Calculated properties

Calculations on the reaction Si-CH3 + HF → Si-F + CH4 of one molecule with one Si-CH3 bond in hydrogenated amorphous silicon carbonitride (SiCN:H) with 39% H (modelled as Si36N22C28H54) (at one 1.86 Å bond picked for a low transition state, with the attacked Si bonded to 2 N and 2 C, and the leaving C to 3 H and 1 Si at angles of 110°, 111° and 112° to the bond) with r²SCAN+rVV10 (remark: not checked against measurements; the glass is a bond-switching model) yield an encounter complex energy relative to the infinitely separated molecule and glass of -0.33 eV.
Calculations on the reaction Si-CH3 + H2 → Si-H + CH4 of one molecule with one Si-CH3 bond in porous organosilicate glass (SiCOH) with two methyl groups to three Si (modelled as Si27C18O45H54) (at one 1.83 Å bond picked as typical, with the attacked Si bonded to 3 O and 1 C, and the leaving C to 3 H and 1 Si at angles of 110°, 110° and 112° to the bond) with PBE0-D3(BJ) on r²SCAN+rVV10 geometries (remark: not checked against measurements; the glass is a bond-switching model) yield an encounter complex energy relative to the infinitely separated molecule and glass of -0.11 eV.